Calculated properties

* O interstitial in amorphous In-Ga-Zn-O (In:Ga:Zn = 3:1:2), site geometry at q = 0: peroxide, O(1)–Zn 2.16 Å, O(1)–In 2.21, 2.40 Å, O(2)–In 2.12, 2.25 Å, E_F = E_C, ½O2 reference: HISS (remark: a learned potential made the glass; not checked against measurements, and a related check on crystals missed; one site in one model; includes a lasting rearrangement of the glass) formation energy (charge -2) -2.13 eV
* gas-phase reaction InMe2(NEtMe) → InMe2(NHMe) + C2H4: r2SCAN-D4//PBE0-D3(BJ) (remark: not checked against measurements) reaction enthalpy at 298 K 84.4 kJ/mol
* bare Mo(110) slab, C atom (bonded to H, O and 2 C) of intact adsorbed AlMe2(OiPr), coverage 0.89 × 10¹⁴ cm⁻²: r2SCAN ΔSCF on r2SCAN+rVV10 geometries (remark: its lab check passed, but had no case like this; at best metastable, as a reacted form is lower) core-level C 1s binding energy (from the Fermi level, calibrated to one measured line) 286.34 eV
* O interstitial in amorphous In-Ga-Zn-O (In:Ga:Zn = 10:1:1), at a site where it rests at charge 0 as a peroxide ion, with O bonded to In at 2.13 Å, In at 2.20 Å, and O bonded to In at 2.14 Å, In at 2.29 Å, In at 2.47 Å, Fermi level at the conduction band minimum, against ½O2: r2SCAN meta-GGA (remark: a learned potential made the glass; not checked against measurements, and a related check on crystals missed; a single hole may be bound too weakly; one site in one model) formation energy (charge -1) 0.05 eV
* low quartz (silica), interstitial silicon (Si_i), charge +1, spin 1/2, about C1 symmetry, nucleus: O with 2 Si at 1.59 to 1.60 Å, part of the defect, 3.18 Å from the atom with the most spin: HSE06 hybrid DFT (remark: the state is in doubt) principal ¹⁷O hyperfine value (smallest in size) -3.60 MHz, principal ¹⁷O hyperfine value (middle in size) -4.30 MHz, principal ¹⁷O hyperfine value (largest in size) -11.9 MHz, core-polarization part of the isotropic ¹⁷O hyperfine coupling 1.60 MHz
* gas-phase dissociation SiH3(tBu) → SiH3 + tBu: CCSD(T)//ωB97X-D3(BJ) (remark: not checked against measurements) bond dissociation energy at 0 K 3.38 eV
* dissociation of adsorbed CCHC to adsorbed CHC and C on the Rh(111) surface with atomic oxygen preadsorbed at a coverage of 13.9 nm⁻², slab cell with a surface area of 1.01 nm²: harmonic transition-state theory on RPBE//rev-vdW-DF2 (remark: an adsorbed atom has sunk below the surface; the saddle has no imaginary mode on a rigid slab; the surface itself rearranges; the layer rearranges into a higher form than its reference, and a lower one may exist; the barrier may be too low, as DFT didn't follow the whole path) log10 of the backward rate constant in s⁻¹ (300 °C, per site at unit coverages) -3.9
* gas-phase reaction SiMe(OMe)3 → SiHMe(OMe)2 + HCHO: transition-state theory on r2SCAN-D4//PBE0-D3(BJ) (remark: not checked against measurements) log10 of the high-pressure rate constant in s⁻¹ (200 °C) -19.4, log10 of the high-pressure rate constant in s⁻¹ (300 °C) -13.8, log10 of the high-pressure rate constant in s⁻¹ (400 °C) -9.8
* H–I bond scission of HI* to H* + I* over the Al/Rh termination of RhAl(110): optB88-vdW//rev-vdW-DF2 (remark: not checked against measurements) reaction energy (each species adsorbed separately) -1.78 eV
* the 180° domain wall on (110) in tetragonal BaTiO3, with a and b clamped to SrTiO3: LDA on r2SCAN+rVV10 geometries (remark: not checked against measurements) wall energy 24.2 mJ/m²
* the gas-phase reaction Pt(CH2CHCH2)2 → Pt + CH2CHCH2CH2CHCH2: r2SCAN-D4//PBE0-D3(BJ) (remark: the same calculation in ωB97M-V missed its lab check on main-group barriers; the saddle lies below the separated products; the products need a change of spin) activation enthalpy at 298 K (one step) 213.9 kJ/mol
* cleavage of one H atom from adsorbed HCN to form CN* and H* on the Sc/Si termination of ScSi(010) (axes chosen so that c < a < b): harmonic transition-state theory on RPBE//rev-vdW-DF2 (remark: the program warned about an electronic state) log10 of the forward rate constant in s⁻¹ (200 °C) 8.3, log10 of the forward rate constant in s⁻¹ (300 °C) 9.2, log10 of the forward rate constant in s⁻¹ (400 °C) 9.8, log10 of the backward rate constant in s⁻¹ (300 °C, per site at unit coverages) 2.1, log10 of the reaction probability per collision from the gas (300 °C) 0.0
* decomposition of adsorbed hexafluoroacetylacetonate to adsorbed CF2C(O)CHC(CF3)O and adsorbed F on Cu(111), hfac: hexafluoroacetylacetonate: r2SCAN+rVV10//rev-vdW-DF2 (remark: not checked against measurements) reaction energy (each species adsorbed separately) -0.16 eV
* WSi2 (space group I4/mmm), free-standing 1.03 nm diameter [001] nanowire, 48 atoms per repeat, as W16Si32, 300 K, current along the wire, by projection on atomic spheres: r2SCAN meta-GGA share of the ballistic conductance (on the undercoordinated atoms) 84.0 %
* wurtzite Al0.67Sc0.33N alloyed with Ga at 8.33% of the cation sites, (0001) growth plane, +1% biaxial strain, disorder represented by a single quasi-random Al28Sc16Ga4N48 supercell: r2SCAN meta-GGA (remark: the same calculation in r2SCAN+rVV10 missed its lab check) electromechanical coupling kt² 23.9 %
* F on P's site in free-standing monolayer phosphorene: dielectric-dependent range-separated hybrid r2SCAN (remark: such values missed their lab check) transition level above valence band (0/-1) 1.84 eV, transition level below conduction band (0/-1) 0.31 eV, transition level relative to the vacuum level (0/-1) -3.92 eV
* reaction Al(N(CH3)2)2* → Al(N(CH3)2)* + N(CH3)2* on Al-terminated θ-CuAl2(001) precovered with 13.7 O per nm², slab cell with a surface area of 1.46 nm²: r2SCAN+rVV10//rev-vdW-DF2 (remark: the same calculation in rev-vdW-DF2 missed its lab check on clean surfaces' barriers; the layer has a lower arrangement that the search missed; the saddle has no imaginary mode on a rigid slab; the surface itself rearranges; the layer rearranges into a lower form than its reference; may include a further rebuilding of the surface) energy of the transition state less that on the clean surface, both relative to the gas -1.95 eV
* hexagonal tantalum nitride (space group P-6m2), WC-type crystal, [2-1-10] compressive loading, cell otherwise free to relax: r2SCAN meta-GGA (remark: past the first instability in r2SCAN) stiffness of the softest long-wavelength acoustic wave (at 22% compressive strain) -26.9 GPa, stiffness of the softest long-wavelength acoustic wave (at 22.8% compressive strain) -46.2 GPa
* the aqueous cleavage of the Si-N bond of SiF3-N(SiH3)2 (a cluster model of silicon nitride) by OH⁻, 3 further explicit waters, etchant at 1 mol/L, associative path: ωB97M-V/SMD//B3LYP-D4 (remark: this method missed its lab check) Gibbs energy of the reactant complex relative to the separated reactants (25 °C) 33.8 kJ/mol, Gibbs energy of the first intermediate relative to the separated reactants (adduct, 25 °C) -81.8 kJ/mol, Gibbs energy of the second transition state relative to the separated reactants (Si-O forms, 25 °C) -40.2 kJ/mol, Gibbs energy of the second intermediate relative to the separated reactants (adduct, 25 °C) -44.5 kJ/mol, Gibbs energy of the third transition state relative to the separated reactants (Si-N breaks and 2 H transfers, 25 °C) 3.5 kJ/mol, Gibbs energy of the product complex relative to the separated reactants (25 °C) -100.1 kJ/mol
* Be + Si system (two neutral atoms in free space), lowest state identified, negative values mean the silicon end is negative: scalar-relativistic r2SCAN dipole moment (2 Å apart) -2.03 D
* the transition state of the gas-phase ligand exchange IrF6 + SiH3N(CH3)2 → Ir(N(CH3)2)F5 + SiH3F, quartet path: ωB97X-D3(BJ) Ir-F distance (breaking bond) 2.28 Å, Ir-F Mayer bond order (breaking bond) 0.19, Si-N distance (breaking bond) 2.78 Å, Si-N Mayer bond order (breaking bond) 0.07, Ir-N distance (forming bond) 2.83 Å, Ir-N Mayer bond order (forming bond) 0.13
* monoclinic Al7InN8 (space group Cm), substitutional calcium on the aluminum site (Ca_Al), ordered alloy, 2a site coordinated by 4 N at an average distance of 1.91 Å, Δμ_Ca = -2.43 eV and Δμ_Al = -3.06 eV relative to the elemental phases: r2SCAN with HSE06 band edges (remark: not converged with the cell's size; not checked against measurements) formation energy with Fermi level at valence band top (charge -1) 4.43 eV, formation energy with Fermi level in mid gap 2.16 eV
* wz-AlN containing Mg and Hf at overall cation-site fractions of 12.5% and 12.5%, with the dopants arranged in unbroken columns along [0001], Al36Mg6Hf6N48 periodic cell, no epitaxial constraint, relaxed lattice: r2SCAN+rVV10 (remark: this method missed its lab check) electromechanical coupling kt² 12.2 %
* Mo(C6H6)2 adsorbed on amorphous HfO2 with 6.7 OH per nm², coverage 0.84 per nm², intact: r2SCAN+rVV10 (remark: one small patch, and a learned potential made the glass) shortest nonbonded distance from adsorbate H to surface Hf 2.89 Å, largest change in Mo-C bond length on adsorption 0.031 Å